Simulation summary

At the r2SCAN+rVV10 level, the etch step *Al + *OH + HCl(g) → *Al-Cl + H2O(g) (HCl turning OH into H2O; once the site has reacted with 1 HCl) on clean (0001)-oriented α-Al₂O₃ slab (lateral cell area of 1.37 nm²) shows a d_Al-Cl (new bond, product) of 2.12 Å.